DFT-HSE06 gives As on Si's site next to interstitial F in α-quartz SiO2 (P3221) (charge -1, spin 1/2, about C1 symmetry, nucleus: Si with 4 O at 1.60 to 1.63 Å, 3.07 Å from the atom with the most spin) (remark: this charge is never the stable one) a net spin on the atom (in its Voronoi cell) of 0.006 electrons, a net s spin on the atom (in its PAW sphere) of 0.001 electrons, a net p spin on the atom (in its PAW sphere) of 0.003 electrons and a net d spin on the atom (in its PAW sphere) of 0.003 electrons.

DD-PBE0 on HSE06 geometries predicts that the Al_Si–V_C pair in 4H-SiC (4H polytype, charge 0, spin 1/2, on the hexagonal site of C and the quasi-cubic site of Si, about Cs symmetry, nucleus: Si with 3 C at 1.87 to 1.88 Å, with the most spin) has a net spin on the atom (in its Voronoi cell) of 0.374 electrons.

PBEsol on HSE06 geometries gives N_i in m-HfO2 (charge 0, spin 1/2, about C1 symmetry, nucleus: Hf with 7 O at 2.09 to 2.29 Å and 1 N at 2.19 Å, 2.19 Å from the atom with the most spin) a net spin on the atom (in its Voronoi cell) of 0.000 electrons.

r²SCAN on HSE06 geometries predicts that the S_Si–O_i pair in Si (charge +1, spin 1/2, about C1 symmetry, nucleus: Si with 4 Si at 2.35 to 2.36 Å, 3.64 Å from the atom with the most spin) has a net spin on the atom (in its Voronoi cell) of 0.029 electrons.

DFT-HSE06 predicts that O_N in sinoite (Si2N2O) (charge -2, spin 1/2, about C1 symmetry, nucleus: Si with 2 O at 1.66 to 1.78 Å and 2 N at 1.80 to 1.82 Å, with the most spin) (remark: this charge is never the stable one) has a net spin on the atom (in its Voronoi cell) of 0.276 electrons, a net s spin on the atom (in its PAW sphere) of 0.058 electrons, a net p spin on the atom (in its PAW sphere) of 0.077 electrons and a net d spin on the atom (in its PAW sphere) of 0.022 electrons.

DFT-HSE06 predicts that V_O in hexagonal La2O3 (P-3m1) (charge -2, spin 1, on the O site with 4 La at a mean 2.39 Å, about C3v symmetry, nucleus: La with 7 O at 2.36 to 2.78 Å, 5.43 Å from the atom with the most spin, mean of 3 alike) has a net spin on the atom (in its Voronoi cell) of 0.031 electrons, a net p spin on the atom (in its PAW sphere) of 0.001 electrons, a net d spin on the atom (in its PAW sphere) of 0.013 electrons and a net f spin on the atom (in its PAW sphere) of 0.003 electrons.

r²SCAN on HSE06 geometries predicts that interstitial Si in zinc-blende SiGe (F-43m) (an ordered alloy, charge +1, spin 1/2, about C1 symmetry, nucleus: Ge with 3 Si at 2.37 to 2.44 Å and 1 Ge at 2.49 Å, 3.5 Å from the atom with the most spin) (remark: this charge is never the stable one; sensitive to the k-mesh) has a net spin on the atom (in its Voronoi cell) of 0.110 electrons.

PBEsol on HSE06 geometries predicts that V_Ga in GaAs (charge 0, spin 3/2, about C3v symmetry, nucleus: As with 3 Ga at 2.45 to 2.46 Å, 3.85 Å from the atom with the most spin, mean of 3 alike) (remark: not a gapped ground state in this method) has a net spin on the atom (in its Voronoi cell) of 0.294 electrons.

PBEsol on HSE06 geometries gives P_O in monoclinic Ga2O3 (charge 0, spin 1/2, on the O site with 3 Ga at a mean 1.91 Å, about Cs symmetry, nucleus: P with 3 Ga at 2.20 to 2.28 Å, part of the defect and with the most spin) (remark: this charge is never the stable one) a net spin on the atom (in its Voronoi cell) of 0.596 electrons.

PBEsol on HSE06 geometries predicts that the V_Hf–V_O pair in HfZrO4 (Pc) (polar orthorhombic phase, Hf and Zr in alternate (001) planes, charge -3, spin 1/2, on the O site with 2 Hf and 1 Zr at a mean 2.11 Å, about C1 symmetry, nucleus: Zr with 7 O at 2.04 to 2.28 Å, 3.55 Å from the atom with the most spin) has a net spin on the atom (in its Voronoi cell) of 0.018 electrons.

DD-PBE0 on HSE06 geometries gives Mn on Si's site in beta-Si3N4 (P63/m) (charge +1, spin 1, about Cs symmetry, nucleus: Si with 4 N at 1.72 to 1.75 Å, 2.95 Å from the atom with the most spin, mean of 2 alike) a net spin on the atom (in its Voronoi cell) of 0.008 electrons.

r²SCAN on HSE06 geometries gives Ga_Al in α-Al2O3 (R-3c) (charge +1, spin 1/2, about C1 symmetry, nucleus: Al with 6 O at 1.85 to 1.97 Å, 3.33 Å from the atom with the most spin) a net spin on the atom (in its Voronoi cell) of -0.002 electrons.